Calculated properties

We ran TM on the neutral point defect v_S in trigonal Hf2Zr2SSe7 [P3m1, no. 156] (periodic cell with 48 atoms) (remark: doubtful: the moment doesn't fit the electron count, so bands are partly filled on this k-mesh) and found that its M_tot per cell is 1.114 Bohr magnetons and its maximum spin magnetic moment on a single atom is 0.125 Bohr magnetons. We ran DFT (PBEsol) on a neutral In-on-Ni antisite (next to 2 Au, 3 In and 3 Sn) in InAuNiSn [P3m1] (36-atom cell) and found that its density of electronic states g(E) within roughly 0.4 eV on either side of the Fermi level is 0.428 states/eV per atom. We ran r2SCAN+D3(BJ)-ATM on Sr2Ba3CaN2Sb2 [Fmmm] and found that its volume per atom is 29.5 Å^3/atom. We ran DFT-LDA on GeSi15 [R3] (remark: doubtful) and found that its density of electronic states g(E) within roughly 0.4 eV on either side of the Fermi level is 0.170 states/eV per atom. We ran RS-DDH on P substituting for S (site 2 of 3) in Ga6Al2Se5S3 [P3m1] (1 in 9) (remark: doubtful) and found that its calculated widest gap in the density of states around EF is 0.946 eV. We ran DFT (r2SCAN) on the (100) surface of FePdP [P4/nmm] (9.0 Å film) and found that its magnetization M is 0.69 μB per atom. We ran hybrid DFT (HSE06) on Zr substituting for Mn in MnB [Cmcm] (1 in 12) (remark: doubtful) and found that its substitution energy is -0.31 eV. When a neutral Te vacancy in La4PoTe3 [Pm-3m] (32-atom cell, from the pure elements) is calculated with DFT (PBEsol), the formation enthalpy is 4.12 eV. When the (110) surface of TiTaFeCo [F-43m] (6.3 Å film) is calculated with r2SCAN+rVV10 (remark: doubtful), the magnetization M is 0.25 μB per atom. We ran PET-OMat-S (machine-learned potential) on MgHg4STe4 [Imm2] (remark: without LO-TO splitting) and found that its top zone-centre optical mode is 283 1/cm. When trigonal TlCrVI6 [P312, no. 149] is calculated with LDA+U+SOC, the maximum spin magnetic moment on a single atom is 3.313 Bohr magnetons and the largest single-atom μ_orb (magnitude) is 0.072 Bohr magnetons. We ran DFT (PBEsol) on the neutral point defect H_i in rhombohedral Zr4C2NO [R-3m, no. 166] (periodic cell with 32 atoms) and found that its density of electronic states g(E) within roughly 0.4 eV on either side of the Fermi level is 0.298 states/eV per atom. We ran r2SCAN+rVV10 on a neutral B-on-Mn antisite in SrB2MnO6 [R-3] (40-atom cell) and found that its M_tot per cell is 8 Bohr magnetons and its maximum spin magnetic moment on a single atom is 2.608 Bohr magnetons. When monoclinic LaZnHfAs3 [P21/m, no. 11] is calculated with DFT (r2SCAN), the a is 8.074 Å, the b is 3.972 Å and the unit cell dimension c is 8.933 Å. When the (110) surface of HfPd2Ag [P4/mmm] (9.6 Å film) is calculated with r2SCAN+SOC, the surface energy γ is 1.46 J m-2. When the neutral point defect v_Ge (next to 1 Ge and 3 Si) in monoclinic Sn3Ge3Si4 [Cm, no. 8] (pure-element reservoirs, 30-atom supercell) is calculated with SCAN (remark: doubtful: it includes the strain energy of another functional's geometry), the formation enthalpy is 2.07 eV. When the point defect Cd_Zn in monoclinic MgZn2S3 [Cm, no. 8] (sublattice concentration 1/10) is calculated with hybrid DFT (HSE06) (remark: doubtful: it includes the strain energy of another functional's geometry), the substitution energy is 0.45 eV. When the (11-20) surface of hexagonal Ti4GaAlN2 [P-6m2, no. 187] (7.4-Å-thick slab) is calculated with hybrid DFT (HSE06) (remark: doubtful: it includes the strain energy of another functional's geometry), the surface energy γ is 2.34 J m-2. We ran DFT (r2SCAN) on monoclinic Ca2Ir2GaAl [C2/c, no. 15] and found that its a is 8.342 Å, its b is 13.94 Å, its unit cell dimension c is 5.904 Å, its density is 7.662 g/cc, its mean nearest-neighbour distance is 2.704 Å and its lattice angle β of the conventional cell is 134.9 deg. We ran DFT (PBEsol) on the (110) surface of tetragonal MgSc3Ni2 [P4/mmm, no. 123] (6.7-Å-thick slab) (remark: doubtful) and found that its density of electronic states g(E) within roughly 0.2 eV on either side of the Fermi level is 0.788 states/eV per atom. When trigonal CsTlTe [P3m1, no. 156] is calculated with HISS+SOC, the calculated electronic band gap is 1.79 eV. We ran PET-OMAD-S (machine-learned potential) on tetragonal YPdBi2 [P4/nmm, no. 129] (remark: without LO-TO splitting) and found that its top zone-centre optical mode is 146 1/cm. We ran hybrid DFT (HSE06) on rhombohedral Cu8Al15NiO32 [R-3m, no. 166] (remark: doubtful) and found that its maximum spin magnetic moment on a single atom is 0.924 Bohr magnetons. We ran HSE06+D3(BJ) on Sn2SSe3 [P3m1] and found that its calculated widest gap in the density of states around EF is 1.281 eV and its calculated gap between the highest occupied and lowest unoccupied levels is 1.281 eV. We ran rev-vdW-DF2 on the neutral point defect N_i in orthorhombic Sc5InN6 [Pmmm, no. 47] (periodic cell with 48 atoms) and found that its M_tot per cell is 1 Bohr magnetons and its maximum spin magnetic moment on a single atom is 0.218 Bohr magnetons. When Zr substituting for Nb in 1T-NbSe2 [P-3m1] (11.1% Zr) is calculated with PBEsol+DMFT, the largest long-lived d-shell local moment in the paramagnetic state is 0.187 Bohr magnetons and the instantaneous d-shell moment (maximum over sites) is 1.715 Bohr magnetons. We ran hybrid DFT (HSE06) on a neutral Se-on-S antisite (site 3 of 4) in Cd8S4SeTe3 [P1] (32-atom cell) and found that its calculated widest gap in the density of states around EF is 1.081 eV and its calculated gap between the highest occupied and lowest unoccupied levels is 1.081 eV. When orthorhombic HfFe2Ni3 [Imm2, no. 44] is calculated with DFT (PBEsol), the bulk modulus K is 199 GPa. We ran vdW-DF-cx on Re substituting for Lu in LuVO4 [C2/c] (1 in 4) (remark: doubtful: it includes the strain energy of another functional's geometry) and found that its substitution energy is 9.38 eV. We ran DFT (r2SCAN) on Ti substituting for Nb (7-fold site) in Nb3B4 [C2/m] (1 in 15) and found that its substitution energy is -0.59 eV. We ran vdW-DF on the (101) surface of Li6S2Se [I4/mmm] (7.9 Å film) and found that its CBM depth below vacuum is 1.43 eV. We ran HSEsol on monoclinic Fe5CoNi2 [P2/m, no. 10] (widely separated impurity pair) (remark: doubtful: it includes the strain energy of another functional's geometry) and found that its binding energy Eb of the defect pair (negative for attraction) is 0.104 eV.